First-principles data

Task: estimate the r2SCAN meta-GGA result for Mn replacing Ru in cubic intermetallic RuAl in Pm3̄m (chemical-potential range limited by precipitation of the pure elements or by vacancies forming spontaneously, without other compounds as competing phases) (remark: not checked against measurements).
Answer: solution energy of Mn under Ru-rich conditions, relative to bulk Mn 0.00 eV and solution energy of Mn under Al-rich conditions, relative to bulk Mn -1.43 eV

Task: estimate the PBEsol on r²SCAN geometries result for an extra In atom in porous organosilicate glass (SiCOH) with two methyl groups to three Si (defect charge +2, E_F at mid-gap, mean over cells (lowest-energy site in each)) (remark: not checked against measurements; the glass is a bond-switching model).
Answer: solution energy referenced to bulk In 4.69 eV and E_sol (ref. free In atom) 1.96 eV

Task: estimate the r²SCAN on r²SCAN+rVV10 geometries result for one CH4 molecule in hydrogenated amorphous silicon carbonitride (SiCN:H) with 21% H (modelled as Si46N32C26H28) (at one cell's lowest site, centred 2.16 Å from the nearest atom of the undisturbed glass, closest contact H to H 1.79 Å) (remark: not checked against measurements; the glass is a bond-switching model; for the intact gas, which may also react with the glass).
Answer: incorporation energy E_inc (free-gas reference, negative means bound) 0.53 eV

Task: estimate the rev-vdW-DF2 on r²SCAN+rVV10 geometries result for one N2 molecule in OSG (SiCOH) with one methyl group per Si atom (modeled as Si₂₂C₂₂O₃₃H₆₆) (most favorable site in one cell, center to nearest glass atom 2.64 Å before insertion, shortest contact after insertion 2.56 Å for N–H) (remark: not checked against measurements; the glass is a bond-switching model).
Answer: incorporation energy E_inc (free-gas reference, negative means bound) -0.20 eV